Simulation summary

Sr3Ca3Ru4O14 (P1) | r2SCAN meta-GGA | bulk modulus 162 GPa
Ca4MgSn3 (I4/mcm) | r²SCAN+rVV10 | bulk modulus 41 GPa
Sc3TaN4 (Pm-3m) | r2SCAN meta-GGA | bulk modulus 253 GPa
BaZnTe2O7 (Ama2) | r2SCAN meta-GGA | bulk modulus 88 GPa